- divanadium nitride (V2N) (P-31m), interstitial Cr (Cr_i): r²SCAN (remark: not checked against measurements) solution energy of Cr relative to bulk Cr 4.80 eV
- amorphous Y2O3, one H2 molecule, at one cell's lowest site, centred 2.44 Å from the nearest atom of the undisturbed glass, closest contact H to O 2.10 Å: rev-vdW-DF2 on r2SCAN+rVV10 geometries (remark: not checked against measurements; a learned potential made the glass; for the intact gas, which may also react with the glass) energy of solution from the gas phase (negative if energetically favourable) 0.00 eV
- titanium diboride (TiB2) (P6/mmm), interstitial Rh (Rh_i): PBEsol on r2SCAN geometries (remark: not checked against measurements; may not be converged with the cell's size; it pushes an atom of B off its site) solution energy of Rh relative to bulk Rh 9.62 eV
- iridium monosilicide (IrSi) (Pnma), substitutional Re impurity at the Si site (Re_Si): optB86b-vdW on r2SCAN geometries (remark: not checked against measurements) Re impurity formation energy, referenced to bulk Re and bulk Si 2.96 eV